Within LDA, IrNaTe2 (P63/mmc) (-1.5% biaxial strain in the (0001) plane) is found to have an average volume per atom of 24.7 Å^3/atom.